V$_3$Te (#223) / r2SCAN / G: 107 GPa / Young's modulus E: 270 GPa
B$_3$C$_{17}$ (#148) / r2SCAN / density ρ: 3.13 g/cm3 / energy relative to competing phases: 300 meV/atom / cohesive energy of the solid: 7.12 eV atom⁻¹
Lu$_4$Ge$_3$ (#220), (411) surface / r2SCAN / E$_{surf}$: 1.50 J/m2
LuHf2Pt3SnGeBi (C2221), (001) surface / r2SCAN / E$_{surf}$: 1.65 J/m2